With r2SCAN shifted to the HSE06 gap, we obtain for CsLiBaP<sub>2</sub>O<sub>7</sub> (#14) a long-wavelength limit of the optical refractive index n<sub>∞</sub> of 1.59, a high-frequency relative permittivity of 2.51, a refractive index at a wavelength of 589 nm of 1.60, a birefringence in the long-wavelength limit of 0.004, a birefringence at a wavelength of 589 nm of 0.004 and an Abbe number of 73. Calculations on Ca<sub>2</sub>Mg<sub>3</sub>Ir<sub>2</sub>Ga (#8) with r2SCAN yield an Im ε<sub>inter</sub> at ħω = 0.5 eV of 88, an Im ε<sub>inter</sub> at ħω = 0.75 eV of 51, an Im ε<sub>inter</sub> at ħω = 1 eV of 31, an Im ε<sub>inter</sub> at ħω = 1.25 eV of 23, an Im ε<sub>inter</sub> at ħω = 1.5 eV of 18 and an Im ε<sub>inter</sub> at ħω = 2 eV of 16. Calculations on Cr<sub>5</sub>(PO<sub>4</sub>)<sub>4</sub> (#2) with r2SCAN+U yield a B/G of 1.88, a longitudinal sound velocity v<sub>L</sub> of 6.58 km/s, a S-wave velocity V<sub>S</sub> of 3.67 km/s, an average sound speed v<sub>avg</sub> of 4.09 km/s, a Debye temperature θ<sub>D</sub> of 532 K and a minimum lattice thermal conductivity κ<sub>min</sub> of 1.5 W/m·K. With r2SCAN, we obtain for Sc<sub>3</sub>RhZn<sub>8</sub> (#160) an Im ε<sub>inter</sub> at ħω = 3 eV of 14 and an Im ε<sub>inter</sub> at ħω = 5 eV of 11. With r2SCAN+rVV10, we obtain for Sn<sub>5</sub>SbTe<sub>4</sub> (#87) a volume-specific absorption cross-section σ<sub>abs</sub>/V of a small sphere in H₂O (400–700 nm) of 8.1 μm²/μm³ and a volume-specific absorption cross-section σ<sub>abs</sub>/V of a small sphere in H₂O (700–1350 nm) of 1.5 μm²/μm³. With r2SCAN, we obtain for MgAu8Zn2 (C2/m) a number of electrons in occupied 5d states per Au atom of 9.8, a barycentre of the filled part of the Au 5d band referenced to the Fermi energy of -4.70 eV, a number of electrons in occupied 3d states per Zn atom of 10 and a barycentre of the filled part of the Zn 3d band referenced to the Fermi energy of -7.75 eV. Calculations on Sc<sub>6</sub>Ni<sub>5</sub>Ru (#65) with r2SCAN yield a bulk modulus of 122 GPa. Calculations on HfPd<sub>5</sub>In<sub>4</sub> (#123) with r2SCAN yield a number of electrons in occupied 5d states per Hf atom of 2.8, a barycentre of the filled part of the Hf 5d band referenced to the Fermi energy of -3.23 eV, a number of electrons in occupied 4d states per Pd atom of 9.3, a barycentre of the filled part of the Pd 4d band referenced to the Fermi energy of -3.50 eV, a number of electrons in occupied 5s states per In atom of 1.0 and a barycentre of the filled part of the In 5s band referenced to the Fermi energy of -6.57 eV. Calculations on La<sub>4</sub>Te<sub>3</sub>S (#166) with HSE06 yield a calculated bandgap of 0.0 eV. Calculations on La<sub>6</sub>Sb<sub>3</sub>As<sub>2</sub>P (#12) with r2SCAN+rVV10 yield a number of electrons in occupied 5d states per La atom of 1.9, a number of electrons in occupied 4f states per La atom of 0.2, a barycentre of the filled part of the La 4f band referenced to the Fermi energy of -1.21 eV, a number of electrons in occupied 5s states per Sb atom of 1.5, a barycentre of the filled part of the Sb 5s band referenced to the Fermi energy of -8.30 eV and a number of electrons in occupied 5p states per Sb atom of 3.8. With r2SCAN, we obtain for HfZr<sub>8</sub>Co<sub>2</sub> (#2) a number of electrons in occupied 5d states per Hf atom of 3.1, a barycentre of the filled part of the Hf 5d band referenced to the Fermi energy of -1.64 eV, a number of electrons in occupied 4d states per Zr atom of 3.1, a barycentre of the filled part of the Zr 4d band referenced to the Fermi energy of -1.52 eV, a number of electrons in occupied 3d states per Co atom of 7.9 and a barycentre of the filled part of the Co 3d band referenced to the Fermi energy of -2.05 eV. With r2SCAN, we obtain for BaNiPdSb<sub>2</sub> (#119) a distance between the nearest nickel and antimony atoms of 2.62 Å, a distance between the nearest palladium and antimony atoms of 2.62 Å and a distance between the nearest barium and nickel atoms of 3.62 Å.